First-principles data

We ran r2SCAN on an O atom (bonded to 3 In; 3.94 Å from the defect) at an O vacancy holding one H (charge -1; as H on metal; the missing O was bonded to 1 In, 1 Ga and 1 Zn; nearest metals In at 2.2 Å, In at 2.6 Å, Ga at 3.3 Å, Zn at 3.6 Å and Ga at 3.8 Å) in a-In–Ga–Zn–O with cation ratio In:Ga:Zn = 2:1:1 (remark: such values missed their lab check; a learned potential made the glass; it may ionize in a larger cell; metals trap two of the electrons, and in HSE06 such forms are almost never as stable as charge +1; includes a lasting rearrangement of the glass) and found that its ¹⁷O C_Q is 2.77 MHz and its electric field gradient asymmetry parameter is 0.81.

When an O atom (bonded to 2 In, 1 Ga and 1 Zn; 1.85 Å from the defect) at interstitial H (charge +1; as a hydroxyl; nearest metals Zn at 2.2 Å, In at 2.6 Å, Ga at 2.7 Å, In at 2.8 Å and Ga at 2.9 Å) in amorphous InGaZnO4 is calculated with r2SCAN (remark: such values missed their lab check; a learned potential made the glass), the ¹⁷O C_Q is -3.76 MHz and the electric field gradient asymmetry parameter is 0.64.

We ran LAK on r²SCAN geometries on an O atom (bonded to 2 In and 1 Ga at 1.81 to 2.24 Å) in amorphous In-Ga-Zn oxide (In:Ga:Zn = 2:2:1) (defect-free, quenched sample 5) (remark: such values missed their lab check; a learned potential made the glass) and found that its ¹⁷O C_Q is 4.38 MHz.

We ran r²SCAN with semicore states on an O atom (bonded to 3 Ga and 1 Zn at 1.86 to 2.38 Å) in a-In–Ga–Zn–O with cation ratio In:Ga:Zn = 1:3:2 (quenched sample no. 3, free of defects) (remark: such values missed their lab check; a learned potential made the glass) and found that its ¹⁷O C_Q is 3.33 MHz.

We ran r²SCAN with semicore states on an O atom (bonded to 1 In, 1 Ga and 1 Zn at 1.81 to 2.15 Å) in a-In–Ga–Zn–O with cation ratio In:Ga:Zn = 1:2:1 (quenched sample no. 4, free of defects) (remark: such values missed their lab check; a learned potential made the glass; the sign means little, as η is near 1) and found that its ¹⁷O C_Q is 4.43 MHz.

When an O atom (neighbours Zn at 2.04 Å (which has 4 O), In at 2.06 Å (4 O), In at 2.13 Å (4 O); 1.87 Å from the defect) at an O vacancy (charge +2; the missing O was bonded to 4 In; nearest metals In at 2.1 Å, In at 2.2 Å, In at 2.4 Å, In at 2.8 Å and Zn at 3.0 Å) in amorphous In-Zn oxide (In:Zn = 1:2) is calculated with LAK on r²SCAN geometries (remark: such values missed their lab check; a learned potential made the glass; includes a lasting rearrangement of the glass), the ¹⁷O C_Q is 2.86 MHz and the electric field gradient asymmetry parameter is 0.52.

When an O atom (bonded to 1 In and 3 Zn; 3.61 Å from the defect) at interstitial H (charge -1; as a hydroxyl; nearest metals Zn at 2.5 Å, In at 2.6 Å, In at 2.7 Å, Zn at 2.8 Å and In at 2.8 Å) in a-InZnO (In:Zn = 1:1) is calculated with HSE06 on r²SCAN geometries (remark: such values missed their lab check; a learned potential made the glass; it may ionize in a larger cell; metals trap two of the electrons, and in HSE06 such forms are almost never as stable as charge +1; includes a lasting rearrangement of the glass), the ¹⁷O C_Q is -2.93 MHz.

When an O atom (bonded to 2 In and 1 Ga; 2.86 Å from the defect) at interstitial H (charge -1; as H on metal; nearest metals In at 1.8 Å, Ga at 1.9 Å, Ga at 3.2 Å, In at 3.3 Å and Ga at 3.7 Å) in a-InGaO (In:Ga = 1:2) is calculated with r2SCAN (remark: such values missed their lab check; a learned potential made the glass; usually not the lowest form at this charge), the ¹⁷O C_Q is 5.14 MHz and the electric field gradient asymmetry parameter is 0.43.

We ran HSE06 on r²SCAN geometries on an O atom (bonded to 2 In and 1 Zn; to 3 In and 1 Zn without the defect; 2.45 Å from the defect) at interstitial H (charge -1; as H on metal; nearest metals Zn at 1.7 Å, In at 1.7 Å, Zn at 2.5 Å, In at 3.1 Å and In at 3.3 Å) in amorphous In-Ga-Zn oxide (In:Ga:Zn = 5:1:3) (remark: such values missed their lab check; a learned potential made the glass; usually not the lowest form at this charge; the sign means little, as η is near 1) and found that its ¹⁷O C_Q is 3.60 MHz.

We ran HSE06 on r²SCAN geometries on an O atom (bonded to 3 In at 2.03 to 2.08 Å) in a-In–Ga–Zn–O with cation ratio In:Ga:Zn = 3:1:2 (quenched sample no. 3, free of defects) (remark: such values missed their lab check; a learned potential made the glass) and found that its ¹⁷O C_Q is 5.21 MHz.

We ran LAK on r²SCAN geometries on an O atom (bonded to 3 In and 1 Ga at 2.09 to 2.38 Å) in a-InGaO (In:Ga = 3:1) (quenched sample no. 4, free of defects) (remark: such values missed their lab check; a learned potential made the glass; the sign means little, as η is near 1) and found that its ¹⁷O C_Q is 2.37 MHz.

When an O atom (bonded to 3 In and 1 Zn; 3.76 Å from the defect) at interstitial H (charge -1; as a hydroxyl; nearest metals Zn at 2.4 Å, In at 2.6 Å, In at 2.8 Å, In at 2.9 Å and In at 3.1 Å) in a-In–Ga–Zn–O with cation ratio In:Ga:Zn = 5:1:6 is calculated with HSE06 on r²SCAN geometries (remark: such values missed their lab check; a learned potential made the glass; metals trap two of the electrons, and in HSE06 such forms are almost never as stable as charge +1; includes a lasting rearrangement of the glass), the ¹⁷O C_Q is 2.91 MHz.

We ran LAK on r²SCAN geometries on an O atom (bonded to 3 Ga; 2.88 Å from the defect) at interstitial H (charge -1; as a hydroxyl; nearest metals Ga at 2.6 Å, Ga at 2.6 Å, Ga at 2.8 Å, Ga at 2.9 Å and Ga at 3.1 Å) in Ga2O3 in the amorphous state (remark: such values missed their lab check; a learned potential made the glass; metals trap two of the electrons, and in HSE06 such forms are almost never as stable as charge +1; includes a lasting rearrangement of the glass; the sign means little, as η is near 1) and found that its ¹⁷O C_Q is 5.10 MHz.